PET-OMat-S (machine-learned potential) gives V(S)[0] in a sheet of tungsten disulphide (36-atom supercell, S-rich conditions) a defect formation energy of 3.00 eV. r2SCAN meta-GGA predicts that Sc(Zr) in Zr2CSn MAX phase (x_Sc = 25%) has an a-axis length of 3.378 Å, a lattice constant c of 14.69 Å, a doped-site bond distance d_avg, averaged over the 3 nearest neighbours of 2.311 Å and a lattice volume change on a per-atom basis of 0.294 %. MACE-MPA-0 (machine-learned potential) predicts that N substituting for Se in NiAsSe in P213 (1 in 8) has a substitution energy E_sub of 2.99 eV. DFT-LDA predicts that TiClF in #194 has an a-axis length of 4.039 Å, a lattice constant c of 7.748 Å, a calculated density of 3.103 g/cc, a mean NN distance of 2.069 Å and a shortest interatomic distance d_min of 1.937 Å.